DFT results

LAK on r2SCAN geometries run on non-crystalline InGaZnO4, 96 O atoms, defect-free, quenched sample 5 (remark: such values missed their lab check; a learned potential made the glass) finished: average magnitude of the ¹⁷O quadrupole coupling constant C_Q over all O atoms = 3.32 MHz, mean absolute ¹⁷O C_Q of the 43 OM3 sites (M = metal) = 4.41 MHz, mean absolute ¹⁷O C_Q of the 53 OM4 sites (M = metal) = 2.43 MHz
r²SCAN run on amorphous In-Ga-Zn-O (In:Ga:Zn = 1:3:2), 96 O atoms, defect-free, quenched sample 4 (remark: such values missed their lab check; a learned potential made the glass) finished: average magnitude of the ¹⁷O quadrupole coupling constant C_Q over all O atoms = 4.43 MHz, mean absolute ¹⁷O C_Q of the 69 OM3 sites (M = metal) = 5.11 MHz, mean absolute ¹⁷O C_Q of the 27 OM4 sites (M = metal) = 2.67 MHz
r2SCAN with semicore states run on amorphous In-Ga-Zn-O (In:Ga:Zn = 2:1:1), 99 O atoms, defect-free, quenched sample 3 (remark: such values missed their lab check; a learned potential made the glass) finished: average magnitude of the ¹⁷O quadrupole coupling constant C_Q over all O atoms = 3.56 MHz, mean absolute ¹⁷O C_Q of the 45 OM3 sites (M = metal) = 4.63 MHz, mean absolute ¹⁷O C_Q of the 54 OM4 sites (M = metal) = 2.68 MHz
r2SCAN with semicore states run on amorphous In-Ga-Zn oxide (In:Ga:Zn = 5:1:6), defect-free (remark: such values missed their lab check; a learned potential made the glass) finished: per-sample mean magnitude of the ¹⁷O nuclear quadrupole coupling constant C_Q, averaged across 4 quenched samples = 2.89 MHz, lower end of the range of mean ¹⁷O C_Q magnitudes across 4 quenched samples = 2.65 MHz, average magnitude of the ¹⁷O quadrupole coupling constant C_Q, highest of 4 melt-quenched structures = 3.05 MHz, scatter (1σ) of the mean size of the quadrupole coupling C_Q of ¹⁷O (over 4 quenched samples) = 0.18 MHz, mean size of the quadrupole coupling C_Q of ⁶⁷Zn (mean over 4 quenched samples) = 21.2 MHz, mean size of the quadrupole coupling C_Q of ⁶⁷Zn (lowest of 4 quenched samples) = 20.7 MHz
LAK on r2SCAN geometries run on amorphous In-Ga-Zn-O (In:Ga:Zn = 3:1:2), 96 O atoms, defect-free, quenched sample 5 (remark: such values missed their lab check; a learned potential made the glass) finished: average magnitude of the ¹⁷O quadrupole coupling constant C_Q over all O atoms = 3.26 MHz, mean absolute ¹⁷O C_Q of the 45 OM3 sites (M = metal) = 4.36 MHz, mean absolute ¹⁷O C_Q of the 51 OM4 sites (M = metal) = 2.28 MHz
r2SCAN with semicore states run on non-crystalline Ga2O3, 108 O atoms, defect-free, quenched sample 4 (remark: such values missed their lab check; a learned potential made the glass) finished: average magnitude of the ¹⁷O quadrupole coupling constant C_Q over all O atoms = 5.20 MHz, mean absolute ¹⁷O C_Q of the 97 OM3 sites (M = metal) = 5.45 MHz, mean absolute ¹⁷O C_Q of the 9 OM4 sites (M = metal) = 2.59 MHz
r²SCAN run on amorphous In-Ga oxide (In:Ga = 3:1), 108 O atoms, defect-free, quenched sample 4 (remark: such values missed their lab check; a learned potential made the glass) finished: average magnitude of the ¹⁷O quadrupole coupling constant C_Q over all O atoms = 3.65 MHz, mean absolute ¹⁷O C_Q of the 50 OM3 sites (M = metal) = 4.93 MHz, mean absolute ¹⁷O C_Q of the 57 OM4 sites (M = metal) = 2.55 MHz
HSE06 on r2SCAN geometries run on In-Zn-O in the amorphous phase (In:Zn at. ratio 1:3), 81 O atoms, defect-free, quenched sample 1 (remark: such values missed their lab check; a learned potential made the glass) finished: average magnitude of the ¹⁷O quadrupole coupling constant C_Q over all O atoms = 2.69 MHz, mean absolute ¹⁷O C_Q of the 7 OM3 sites (M = metal) = 3.92 MHz, mean absolute ¹⁷O C_Q of the 73 OM4 sites (M = metal) = 2.58 MHz
LAK on r2SCAN geometries run on amorphous In-Ga-Zn-O (In:Ga:Zn = 1:1:2), 90 O atoms, defect-free, quenched sample 5 (remark: such values missed their lab check; a learned potential made the glass) finished: average magnitude of the ¹⁷O quadrupole coupling constant C_Q over all O atoms = 3.42 MHz, mean absolute ¹⁷O C_Q of the 42 OM3 sites (M = metal) = 4.48 MHz, mean absolute ¹⁷O C_Q of the 48 OM4 sites (M = metal) = 2.49 MHz
r2SCAN with semicore states run on amorphous In-Ga-Zn-O (In:Ga:Zn = 3:1:1), 98 O atoms, defect-free, quenched sample 3 (remark: such values missed their lab check; a learned potential made the glass) finished: average magnitude of the ¹⁷O quadrupole coupling constant C_Q over all O atoms = 3.48 MHz, mean absolute ¹⁷O C_Q of the 43 OM3 sites (M = metal) = 4.54 MHz, mean absolute ¹⁷O C_Q of the 53 OM4 sites (M = metal) = 2.59 MHz
HSE06 on r2SCAN geometries run on In-Zn-O in the amorphous phase (In:Zn at. ratio 1:1), 90 O atoms, defect-free, quenched sample 4 (remark: such values missed their lab check; a learned potential made the glass) finished: average magnitude of the ¹⁷O quadrupole coupling constant C_Q over all O atoms = 2.70 MHz, mean absolute ¹⁷O C_Q of the 13 OM3 sites (M = metal) = 4.37 MHz, mean absolute ¹⁷O C_Q of the 73 OM4 sites (M = metal) = 2.42 MHz, mean absolute ¹⁷O C_Q of the 4 OM5 sites (M = metal) = 2.37 MHz
r2SCAN with semicore states run on amorphous In-Ga-Zn-O (In:Ga:Zn = 1:2:1), 99 O atoms, defect-free, quenched sample 4 (remark: such values missed their lab check; a learned potential made the glass) finished: average magnitude of the ¹⁷O quadrupole coupling constant C_Q over all O atoms = 4.35 MHz, mean absolute ¹⁷O C_Q of the 65 OM3 sites (M = metal) = 5.19 MHz, mean absolute ¹⁷O C_Q of the 33 OM4 sites (M = metal) = 2.64 MHz
HSE06 on r2SCAN geometries run on amorphous In-Ga-Zn-O (In:Ga:Zn = 1:3:6), 84 O atoms, defect-free, quenched sample 4 (remark: such values missed their lab check; a learned potential made the glass) finished: average magnitude of the ¹⁷O quadrupole coupling constant C_Q over all O atoms = 3.62 MHz, mean absolute ¹⁷O C_Q of the 32 OM3 sites (M = metal) = 5.03 MHz, mean absolute ¹⁷O C_Q of the 52 OM4 sites (M = metal) = 2.75 MHz
r2SCAN with semicore states run on amorphous Ga-Zn oxide (Ga:Zn = 1:5), 78 O atoms, defect-free, quenched sample 2 (remark: such values missed their lab check; a learned potential made the glass) finished: average magnitude of the ¹⁷O quadrupole coupling constant C_Q over all O atoms = 3.08 MHz, mean absolute ¹⁷O C_Q of the 23 OM3 sites (M = metal) = 4.52 MHz, mean absolute ¹⁷O C_Q of the 54 OM4 sites (M = metal) = 2.50 MHz
LAK on r2SCAN geometries run on amorphous In-Ga-Zn oxide (In:Ga:Zn = 2:1:2), 91 O atoms, defect-free, quenched sample 4 (remark: such values missed their lab check; a learned potential made the glass) finished: average magnitude of the ¹⁷O quadrupole coupling constant C_Q over all O atoms = 3.16 MHz, mean absolute ¹⁷O C_Q of the 33 OM3 sites (M = metal) = 4.38 MHz, mean absolute ¹⁷O C_Q of the 57 OM4 sites (M = metal) = 2.48 MHz
HSE06 on r2SCAN geometries run on amorphous In-Ga-Zn-O (In:Ga:Zn = 4:2:3), 96 O atoms, defect-free, quenched sample 3 (remark: such values missed their lab check; a learned potential made the glass) finished: average magnitude of the ¹⁷O quadrupole coupling constant C_Q over all O atoms = 3.66 MHz, mean absolute ¹⁷O C_Q of the 46 OM3 sites (M = metal) = 4.94 MHz, mean absolute ¹⁷O C_Q of the 50 OM4 sites (M = metal) = 2.48 MHz